| Formula | Case | Theory | Remark | Transition level above valence band of In0.5Ga0.5As (+1/0) [eV] |
|---|---|---|---|---|
| Ga-site vacancy close to the Al2O3/In0.5Ga0.5As(001) interface (As-terminated substrate) | In0.5Ga0.5As side of interface 1 (upper As-terminated (001) face, against Al2O3), 8.3 Å deep, coordinated by 4 As | HISS | one site in one model; one charge is only metastable; the defect moves or rebonds away from this site; not converged with the cell's size; the same calculation in HSE06 missed its lab check | 1.11 |